AgCd2GaTe2S2 [Cm] was studied in r2SCAN+rVV10, where its G-modulus equals 10 GPa and its elastic modulus equals 28 GPa.
Within r²SCAN, cubic dizirconium carbide is found to have a G-modulus of 73 GPa and an elastic modulus of 185 GPa.
As measured, CaCO3 (R-3c) has a shear modulus of 30.6 GPa (calcite, isotropic polycrystal average) and a Young's modulus of 88.3 GPa (polycrystal, compacted powder, extrapolated to zero porosity, four-point beam bending). calcite calcium carbonate was studied in r2SCAN+rVV10, where its G-modulus equals 34 GPa and its elastic modulus equals 90 GPa.
SrRu2As2 [I4/mmm] was studied in GGA-PBEsol, where its G-modulus equals 48 GPa and its elastic modulus equals 120 GPa.
cerium oxytelluride [I4/mmm] was studied in r²SCAN, where its G-modulus equals 36 GPa and its elastic modulus equals 92 GPa.
Ru2Pt [I4/mmm] was studied in r²SCAN, where its G-modulus equals 178 GPa and its elastic modulus equals 446 GPa.
Within r²SCAN, YCu2 [Imma] is found to have a G-modulus of 18 GPa and an elastic modulus of 51 GPa.
Within r²SCAN, BaCa2Al2Si2 [Immm] is found to have a G-modulus of 37 GPa and an elastic modulus of 88 GPa.